PBE run on antiperovskite La₃InC finished: density of states N(E) averaged over approximately E_F ± 0.2 eV = 0.718 states/eV per atom, Voigt–Reuss–Hill shear modulus = 36.57 GPa, E_VRH = 90.17 GPa, elastic tensor component C11 = 106.7 GPa, elastic tensor component C12 = 31.06 GPa, elastic tensor component C44 = 35.75 GPa
PBEsol+U run on HfGeSi₂O₈ in Immm, lattice parameters set to HfSnSi₂O₈ values finished: calculated minimum direct energy gap = 1.730 eV